First-principles data

According to r2SCAN ΔSCF on r2SCAN+rVV10 geometries, a C atom (in C12H33HfN4; bonded to 2 H, N and C; C-N 1.48 Å, C-C 1.52 Å) of reacted Hf(NEtMe)4 (turned into C12H33HfN4 (with H from the slab, on O)) on OH-terminated amorphous SiO2 (4.1 OH nm⁻²) (coverage 0.69 × 10¹⁴ cm⁻²) (remark: its lab check passed, but had no case like this; one small patch, and a learned potential made the glass; the surface is metastable, as it has a lower form; other products may be lower) has a core-level C 1s binding energy (from the vacuum level of the adsorbate-free surface, calibrated to one measured line) of 290.86 eV.